Calculated properties

r²SCAN predicts that AlPtIrSi3(01-12) in R3m has a surface energy σ of 1.2 J/m2. r²SCAN gives the (105) surface of NaY2S3 in Immm a surface energy σ of 0.7 J/m2. r²SCAN gives BiGa16Y7(10-12) in P6/mmm (remark: perhaps lowered by a distortion) a surface energy σ of 1.1 J/m2. r²SCAN gives wurtz-stannite SnCdLi2S4(120) a surface energy σ of 0.3 J/m2. r²SCAN gives the (20-1) surface of aluminum sulfide (Al2S3) in C2/m (remark: perhaps lowered by a distortion) a surface energy σ of 0.2 J/m2. r²SCAN gives the (110) surface of niobium-germanium (Nb3Ge) in P4_2/n a surface energy σ of 1.9 J/m2. r2SCAN+rVV10 gives the (110) surface of PdS2O7 in Cmcm a surface energy σ of 0.2 J/m2. r²SCAN gives Zn3CuIrLi(10-10) in P3m1 a surface energy σ of 1.2 J/m2. r²SCAN predicts that the (001) surface of Zr3GaBiN2 in P21/m has a surface energy σ of 0.4 J/m2. r2SCAN+rVV10 predicts that ZnMg3Te4(331) in P-43m has a surface energy σ of 0.6 J/m2. r²SCAN gives the (10-17) surface of ZrNbFe3Rh in R3m a surface energy σ of 2.5 J/m2. r²SCAN predicts that the (110) surface of sodium bismuth sulfide (NaBiS2) in Fd-3m has a surface energy σ of 0.4 J/m2. r²SCAN gives the (141) surface of Nb3Co3CuInSn2 in Imm2 (no spin) (remark: may be polar) a surface energy σ of 2.2 J/m2. r²SCAN predicts that the (100) surface of barium cerate (BaCeO3) in Imma has a surface energy σ of 0.9 J/m2. r²SCAN predicts that the (101) surface of TaIrGe in Pnma has a surface energy σ of 2.1 J/m2. r²SCAN predicts that EuSr8Ba15As16(01-1) in P1 has a surface energy σ of 0.5 J/m2.